Computed values

α-cristobalite SiO2(101) with 4.9 single silanols per nm², reaction O-H* + Sb(NMe2)3 → O-Sb(NMe2)2* + HNMe2 (first ligand exchange), 1.63 nm² cell
functional: r²SCAN+rVV10
remark: this method missed its lab check on barriers; a barrierless path may exist
transition-state energy relative to the adsorbed state: 0.14 eV
ΔE‡ measured from the infinitely separated reactants: -0.92 eV
ΔE‡_rev (referenced to an intermediate): 0.25 eV
overall activation energy, largest rise from any state to a later one, with desorption included: 0.14 eV